Computed values

## Au₂Cu₂AlIn₃Te₈ in C2, No. 5
r²SCAN results
formation energy: -0.34 eV/atom

## YbCeSe₃ (100) surface in Cmcm, No. 63, slab thickness = 6.0 Å
HSE results
electron affinity: 4.77 eV

## HfNiAl in P-62m, Au substituting for Ni (6-fold site), 1 in 9
r²SCAN results
lattice constant a: 6.854 Å
lattice constant c: 3.473 Å
mean distance from the doped site to its 6 nearest neighbours: 2.550 Å
change in volume per atom: 2.250 %

## Pt₂CuAl₂ in P4/mbm, No. 127
DFT-LDA results
density of states within about 0.4 eV of the Fermi level: 0.247 states/eV per atom

## Mg₄Rh₂AuCu in R3̄m, No. 166, neutral Rh on the Cu site, 32 atoms per supercell
r²SCAN results
density of states within about 0.4 eV of the Fermi level: 0.311 states/eV per atom

## TiNb₄Mo₅ (110) surface in P4/mmm, No. 123, slab thickness = 9.0 Å
r²SCAN+rVV10+SOC results
work function: 4.60 eV

## Zr₃RuAl₃Ge₂ in P31m, No. 157, In dopant on a Ge site, 1/6 substitution
BEEF-vdW results
density of states within about 0.4 eV of the Fermi level: 0.550 states/eV per atom

## matlockite-type BaFI in P4/nmm, (100) surface, 6.9 Å film
GGA-PBEsol results
mean distance to the nearest neighbour: 2.888 Å
distance between the film's outermost nuclei: 4.952 Å
shortest distance between two atoms: 2.533 Å